First-principles data

With WC, we obtain for MgSr₂B₂Se₆ in C2/m a volume of 24.3 Å³ per atom.
Calculations on cubic perovskite rubidium tantalate with HSE06 hybrid DFT yield a calculated smallest direct gap of 3.791 eV.
Calculations on Cu₂CaSrO₄ in I4/mmm ((001) in-plane biaxial strain of -0.5%) with DFT (PBE) yield a lattice constant a of 5.511 Å, a lattice constant c of 6.710 Å, a density of 5.194 g/cm³, a mean distance to the nearest neighbour of 2.104 Å, a shortest distance from O to its first shell of neighbours of 1.949 Å and a longest distance from O to its first shell of neighbours of 1.949 Å.
Calculations on Sn₃Si₂C₃ in P3m1 with rev-vdW-DF2 yield a density of states within about 0.2 eV of the Fermi level of 0.252 states/eV per atom.
With GFN1-xTB (tight binding), we obtain for a 2D slab of tungsten diselenide (biaxial in-plane strain ε = +1%) a hole mass (harmonic mean over directions) of 0.795 m_e, an energy relative to the unstrained cell of 2.360 meV/atom and a mean in-plane stress, positive in tension of 1.186 N/m.
Calculations on Ga₂InP₃ in I-4m2 (in the unit cell of InGa₂As₃) with HSE03 yield a calculated smallest direct gap of 1.134 eV.
With r2SCAN meta-GGA, we obtain for Sn₂CSi₅ in Cmm2 (1 GPa) a lattice constant a of 7.590 Å, a lattice constant b of 7.734 Å, a lattice constant c of 5.495 Å, a density of 4.014 g/cm³, a mean distance to the nearest neighbour of 2.206 Å and a shortest distance from Sn to its first shell of neighbours of 2.289 Å.
With DFT-LDA, we obtain for B₅P₃As₂ in R3m ([0001] axis strained by +3%, remaining dimensions unchanged) a calculated smallest direct gap of 2.663 eV.